| formula | system | method | remark | result |
|---|---|---|---|---|
| dried amorphous SiO2, with strained, exposed Si and 1.4 free OH per nm² | surface O atom (bonded to Si, and to C of the adsorbate; 1.8 Å below the adsorbate-free surface's top heavy atom) beside reacted C2H4 (inserted into a surface Si-O bond), coverage 0.69 per nm² | r2SCAN ΔSCF on r2SCAN+rVV10 geometries | its lab check passed, but had no case like this; one small patch, and a learned potential made the glass; the surface is metastable, as it has a lower form; other products may be lower | core-level O 1s binding energy (from the vacuum level of the adsorbate-free surface, calibrated to one measured line) 537.98 eV; core-level O 1s binding-energy shift (relative to the substrate's own line) -0.18 eV; initial-state part of the O 1s shift (relative to the substrate's own line) -0.05 eV; final-state (screening) part of the O 1s shift (relative to the substrate's own line) -0.13 eV |
| amorphous Al2O3 with 7.2 OH per nm² | surface O atom (bonded to H and 2 Al, and to Hf of the adsorbate; donating an H bond to O; 1.5 Å below the adsorbate-free surface's top heavy atom) beside intact adsorbed Hf(OMe)4, coverage 0.90 per nm² | r2SCAN ΔSCF on r2SCAN+rVV10 geometries | its lab check passed, but had no case like this; one small patch, and a learned potential made the glass; the surface is metastable, as it has a lower form; partly dissociated, with a bond stretched by over 18%; a bond of the surface opens | core-level O 1s binding energy (from the vacuum level of the adsorbate-free surface, calibrated to one measured line) 537.44 eV; core-level O 1s binding-energy shift (relative to the substrate's own line) 1.41 eV; initial-state part of the O 1s shift (relative to the substrate's own line) 1.04 eV; final-state (screening) part of the O 1s shift (relative to the substrate's own line) 0.37 eV |
| amorphous HfO2 with 6.7 OH groups/nm² | surface O atom (bonded to 2 Hf; accepting an H bond from N; 1.4 Å below the adsorbate-free surface's top heavy atom) beside reacted Sn(NMe2)4 (turned into C8H25N4Sn (with H from the slab, on Hf and O)), coverage 0.84 per nm² | HSE06 ΔSCF on r2SCAN+rVV10 geometries | its lab check passed, but had no case like this; one small patch, and a learned potential made the glass; other products may be lower | core-level O 1s binding energy (from the vacuum level of the adsorbate-free surface, calibrated to one measured line) 534.18 eV; core-level O 1s binding-energy shift (relative to the substrate's own line) -0.17 eV |
| W(001)/o-Hf0.5Zr0.5O2/W(001) capacitor with an excess of 6.0 O/nm² | O atom (bonded to 2 Hf at 2.06 to 2.21 Å and 2 Zr at 2.22 to 2.66 Å; 2.1 Å from the defect's centre; 4.0 Å into the orthorhombic Hf0.5Zr0.5O2 from the electrode's outer plane that the polarization points away from) at an O vacancy (3.9 Å into the orthorhombic Hf0.5Zr0.5O2 from the electrode's outer plane that the polarization points away from) in a stack | LAK ΔSCF on r2SCAN geometries | atoms' shifts narrowly missed their lab check; one small model of the interface; the stack has a lower, rebuilt form; includes a wider rearrangement of the stack; the oxide's binding energies are probably too high | core-level O 1s binding energy (from the Fermi level, calibrated to one measured line) 530.85 eV |
| amorphous InGaZnO4 with 6.9 OH groups/nm² | O atom (in HMoO3; bonded to Mo, and to Ga of the surface) of the adsorbed product of the step O-MoO2Cl* + H2O → O-MoO2(OH)* + HCl (earlier: MoO2Cl2 binds at O-H and loses Cl as HCl), coverage 0.86 per nm² | HSE06 ΔSCF on r2SCAN+rVV10 geometries | its lab check passed, but had no case like this; one small patch, and a learned potential made the glass; the surface is metastable, as it has a lower form; the product may have lower forms | core-level O 1s binding energy (from the vacuum level of the adsorbate-free surface, calibrated to one measured line) 536.16 eV; core-level O 1s binding-energy shift (relative to the substrate's own line) 1.62 eV |
| Mo(110) with half a monolayer of O adsorbed at three-fold hollows in a (2×1) pattern | surface O atom (bonded to 3 Mo, and to Al of the adsorbate; 0.2 Å above the adsorbate-free surface's top heavy atom; one of 2 alike) beside reacted AlMe2Cl (split into CH3AlCl (on Mo and O) and CH3 (on Mo)), coverage 0.89 per nm² | r2SCAN ΔSCF on r2SCAN+rVV10 geometries | its lab check passed, but had no case like this; other products may be lower | core-level O 1s binding energy (from the Fermi level, calibrated to one measured line) 530.94 eV |
| (001) facet of monoclinic-phase ZrO2, fluorinated to 7.5 bridging F per nm² | surface O atom (bonded to 3 Zr; 1.8 Å below the surface's top heavy atom; one of 4 alike) | HSE06 ΔSCF on r2SCAN+rVV10 geometries | its lab check passed, but had no case like this | core-level O 1s binding energy (from the vacuum level, calibrated to one measured line) 536.13 eV; core-level O 1s binding-energy shift (relative to the substrate's own line) -0.04 eV |
| clean MgO(100) slab | surface O atom (bonded to 5 Mg, and to In of the adsorbate; 0.2 Å above the adsorbate-free surface's top heavy atom) beside intact adsorbed InMe3, coverage 0.71 per nm² | PBEsol ΔSCF on r2SCAN+rVV10 geometries | its lab check passed, but had no case like this | core-level O 1s binding energy (from the vacuum level of the adsorbate-free surface, calibrated to one measured line) 534.33 eV; core-level O 1s binding-energy shift (relative to the substrate's own line) 0.29 eV |
| amorphous Al2O3 sandwiched between two Mo(110) electrodes | O atom (bonded to 4 Al at 1.82 to 2.08 Å; 3.1 Å into the amorphous Al2O3 from the electrode's outer plane) in a stack | r2SCAN ΔSCF | atoms' shifts narrowly missed their lab check; one small model of the interface; the stack has a lower, rebuilt form; the oxide's binding energies are probably too high | core-level O 1s binding energy (from the Fermi level, calibrated to one measured line) 531.45 eV |
| amorphous SiO2 sandwiched between TiN(001) electrodes with 1.7 additional O atoms/nm² | O atom (bonded to 1 Si at 1.63 Å and 1 Ti at 1.89 Å with an angle of 103°; 3.0 Å from the defect's centre; 2.1 Å into the amorphous SiO2 from the electrode's outer plane) at C on O's site (2.7 Å into the amorphous SiO2 from the electrode's outer plane) in a stack | LAK ΔSCF on r2SCAN geometries | atoms' shifts narrowly missed their lab check; one small model of the interface; atoms move off their sites; the oxide's binding energies are probably too high | core-level O 1s binding energy (from the Fermi level, calibrated to one measured line) 530.43 eV |